Q: What does HSE06 hybrid DFT give for a P vacancy with added F near the interface of pseudomorphic In₀.₅Ga₀.₅As on InP(001) (2.3 angstroms inside the InP from interface 1) (remark: one site in one model; this method missed its lab check)?
A: The Fermi contact coupling of 115In at the atom carrying the most spin, charge state +1 is 2726.8 MHz.

Task: estimate the HSE06 hybrid DFT result for a P vacancy near the Al₂O₃/In-terminated InP(001) interface (1.9 Å into the InP from interface 2, the lower cation-terminated (001) face of InP against Al2O3, at a site bonded to 4 In) (remark: one site in one model; this method missed its lab check).
Answer: Fermi contact coupling of 115In at the atom carrying the most spin, charge state 0 5155.4 MHz